an N vacancy with added OH near the interface of Al2O3 on GaN(0001) (Ga-face GaN(0001)/Al2O3, interface no. 1, 1.5 Å on the GaN side) was studied in HISS (remark: one site in one model; the defect moves or rebonds away from this site; includes a wider rearrangement of the stack; the passivant doesn't stay bonded at the defect; not checked against measurements), where its passivation ΔE referenced to molecular O2 and H2, midgap Fermi level of GaN, negative if exothermic equals -3.28 eV and its energy of passivation by H2O with release of 1/2 H2 (exothermic if negative), Fermi level at mid-gap of GaN equals -0.52 eV.